Q: What does r²SCAN-D4/SMD//B3LYP-D4 give for aqueous-phase Si-N cleavage by HF + HCl in Si(NH2)2F-NHSiH3 (SiN cluster model) (3 further explicit waters, etchant at 1 mol/L, its parts already together, associative path) (remark: this method missed its lab check; probably overstates the barrier, as another protonated group would leave first; ωB97M-V's Si-N barriers are far below those from measured etch rates)?
A: The Gibbs free energy barrier at 25 °C (largest rise from the reactants or any preceding minimum) is 29.9 kJ/mol and the base-10 logarithm of the per-bond Eyring rate in s⁻¹ at 25 °C and a pre-associated etchant concentration of 1 mol L⁻¹ is 7.6.

Q: What does LC-ωPBE-D3(BJ)/SMD//B3LYP-D4 give for the oxidation of the Si-Ge bond in the SiGe cluster model SiH(GeH3)F-GeH3 by aqueous peracetic acid (3 further explicit waters, etchant at 1 mol/L, multistep oxidation) (remark: this method missed its lab check; ωB97M-V's barriers for Ge and SiGe are far above those from measured etch rates)?
A: The Gibbs free energy barrier at 25 °C (largest rise from the reactants or any preceding minimum) is 94.0 kJ/mol and the log10 of the Eyring rate constant per bond (s⁻¹) at 25 °C and 1 M etchant is -3.7.

Q: What does DLPNO-CCSD(T)/CBS//B3LYP-D4 plus ωB97M-V/SMD solvation give for Ge-H bond cleavage in GeH(SiH3)(OH)-H (SiGe cluster model) by aqueous OH⁻ (3 further explicit waters, etchant at 1 mol/L, associative path) (remark: this method missed its lab check; rough, as its top isn't a saddle; ωB97M-V's barriers for Ge and SiGe are far above those from measured etch rates)?
A: The Gibbs free energy barrier at 25 °C (largest rise from the reactants or any preceding minimum) is 112.8 kJ/mol and the log10 of the Eyring rate constant per bond (s⁻¹) at 25 °C and 1 M etchant is -7.0.

Q: What does PBE0-D3(BJ)/SMD//B3LYP-D4 give for NH3-promoted aqueous Si–Br hydrolysis in Si(SiH3)3–Br (a model cluster for Si after halogen etching) (3 further explicit waters, etchant at 1 mol/L, direct path with no adduct) (remark: this method missed its lab check; rough, as its top isn't a saddle)?
A: The Gibbs free energy barrier at 25 °C (largest rise from the reactants or any preceding minimum) is 31.9 kJ/mol and the log10 of the Eyring rate constant per bond (s⁻¹) at 25 °C and 1 M etchant is 7.2.

Q: What does r²SCAN-D4/SMD//B3LYP-D4 give for the aqueous cleavage of the Si-H bond of SiH(GeH3)F-H (a cluster model of SiGe) by OH⁻ (3 further explicit waters, etchant at 1 mol/L, associative path) (remark: this method missed its lab check; rough, as its top isn't a saddle)?
A: The Gibbs free energy barrier at 25 °C (largest rise from the reactants or any preceding minimum) is 40.2 kJ/mol and the log10 of the Eyring rate constant per bond (s⁻¹) at 25 °C and 1 M etchant is 5.8.

Task: estimate the ωB97M-V/C-PCM//B3LYP-D4 result for the aqueous cleavage of the Si-Si bond of Si(OSiH3)(SiH3)2-SiH3 (a cluster model of silicon under its native oxide) by water (3 further explicit waters, in pure water, associative path) (remark: this method missed its lab check; a lower path may exist).
Answer: Gibbs free energy barrier at 25 °C (largest rise from the reactants or any preceding minimum) 122.3 kJ/mol and base-10 logarithm of the per-bond Eyring rate (s⁻¹) in neat water at 25 °C -8.6

Task: estimate the LC-ωPBE-D3(BJ)/SMD//B3LYP-D4 result for the aqueous cleavage of the Ti-N bond of Ti(OH)3-NH2 (a cluster model of the oxidised surface of a nitride of Ti) by HO2⁻ (keeping its O-O bond) (3 further explicit waters, etchant at 1 mol/L, a path on which the metal first binds the new group) (remark: this method missed its lab check; the metal has fewer neighbors than in many solids, so may react far more easily than its film; the metal may hold too few waters; ωB97M-V's barriers on metals are below measured ones).
Answer: Gibbs free energy barrier at 25 °C (largest rise from the reactants or any preceding minimum) 43.3 kJ/mol and log10 of the Eyring rate constant per bond (s⁻¹) at 25 °C and 1 M etchant 5.2

Q: What does PBE0-D3(BJ)/SMD//B3LYP-D4 give for the aqueous-phase attack of the OH⁻ ion that cleaves the Si–N bond of Si(NHSiH3)(OH)2-NHSiH3 (a cluster representing silicon nitride) (3 further explicit waters, etchant at 1 mol/L, an alternative to the lowest path found, associative path) (remark: this method missed its lab check; ωB97M-V's Si-N barriers are far below those from measured etch rates)?
A: The Gibbs free energy barrier at 25 °C (largest rise from the reactants or any preceding minimum) is 70.2 kJ/mol.